{"compound": "In4Pd2LaSr", "space_group": "Amm2", "method": "r2SCAN", "electronic DOS at the Fermi energy [per eV per atom]": 0.50}
{"compound": "Pa2CmO6", "space_group": "P-3m1", "method": "r2SCAN", "electronic DOS at the Fermi energy [per eV per atom]": 0.32}